First-principles data

crystal & symmetry & method & transverse speed of sound in a polycrystal [km/s] & elastic Debye temperature [K] \\
\hline
Al4PAs3 & Pmm2 & DFT (PBEsol) & 3.479 & 409.7 \\